* ScPtGe(101) surface (Pnma, no. 62), outermost layer Sc2PtGe, subsurface Pt: r2SCAN half the trace of the surface stress tensor (tensile positive) 0.8 N/m